Computed values

Q: What does the study of a defect (r2SCAN, along one configuration coordinate) give for Al on Si's site in Ag6SiO4(SO4) (space group I41/amd)?
A: The room-temperature linewidth of the acceptor emission band is 0.23 eV.

Task: estimate the the study of a defect (r2SCAN, along one configuration coordinate) result for an arsenic-on-selenium substitution (As_Se) in ZnCu2SiTe2Se2 (space group C2).
Answer: room-temperature linewidth of the acceptor emission band 0.15 eV

Q: What does the study of a defect (r2SCAN+rVV10, along one configuration coordinate) give for a silicon-on-phosphorus substitution (Si_P) in cubic indium(III) phosphide (space group F-43m)?
A: The room-temperature linewidth of the acceptor emission band is 0.16 eV.

Task: estimate the the study of a defect (r2SCAN, along one configuration coordinate) result for As on Se's site in Cu2Al2Se3S (space group C2).
Answer: room-temperature linewidth of the acceptor emission band 0.20 eV

Q: What does the study of a defect (r2SCAN, along one configuration coordinate) give for a copper-on-zinc substitution (Cu_Zn) in In2ZnAg2S5 (space group Cm)?
A: The room-temperature linewidth of the acceptor emission band is 0.19 eV.